DFT results

CrVO5 (space group P21/m)
functional: r²SCAN+U+rVV10
magnetic moment per atom: 0.0 μB/atom

Ti11Ta7Sn9C12 (space group Cm)
functional: r²SCAN
magnetic moment per atom: 0.0 μB/atom

Be2B2O5 (space group C2)
functional: HSE06
magnetic moment per atom: 0.0 μB/atom

NaLa3Te4 (space group P63/mmc)
functional: r²SCAN+rVV10
magnetic moment per atom: 0.0 μB/atom

Sm2Zr2O5SeS (space group C2/m)
functional: r²SCAN
remark: 4f moments left out
magnetic moment per atom: 0.0 μB/atom

Li2MgNi3O8 (space group P63mc)
functional: r²SCAN
magnetic moment per atom: 0.0 μB/atom

LiMgBN2 (space group I-4m2)
functional: r²SCAN+rVV10
magnetic moment per atom: 0.0 μB/atom

SrLaBiTe (space group F-43m)
functional: r²SCAN+rVV10
magnetic moment per atom: 0.0 μB/atom

Mg4Zr4Ta2Mo6In2C9 (space group C2/m)
functional: r²SCAN
magnetic moment per atom: 0.0 μB/atom

ZnWN2 (space group P63/mmc)
functional: HSE06
magnetic moment per atom: 0.0 μB/atom

AuScSe2 (space group R-3m)
functional: r²SCAN+rVV10
magnetic moment per atom: 0.0 μB/atom

ScInS3 (space group P3m1)
functional: r²SCAN+rVV10
magnetic moment per atom: 0.0 μB/atom

NbRe2Al (space group Fm-3m)
functional: r²SCAN
magnetic moment per atom: 0.0 μB/atom

IrS (space group P42/mmc)
functional: r²SCAN+rVV10
magnetic moment per atom: 0.0 μB/atom

BaAlGeN3 (space group Pmc21)
functional: HSE06
magnetic moment per atom: 0.0 μB/atom

LiTlIn2Se4 (space group R-3m)
functional: r²SCAN+rVV10
magnetic moment per atom: 0.0 μB/atom